B<sub>3</sub>N<sub>2</sub>As (space group P3m1, trigonal), P = 8 GPa | DFT (r2SCAN) | 300 K lattice-scattering resistivity in the basal plane 18.68 μΩ-cm | phonon-limited electrical resistivity ρ<sub>c</sub> at room temperature 33.26 μΩ-cm | electron-phonon coupling parameter 0.306 | electronic mean free path ℓ at room temperature 14.89 nm
Sr<sub>2</sub>Pd (space group I4/mmm, tetragonal) | DFT (LDA) | average volume per atom 31.5 Å3/atom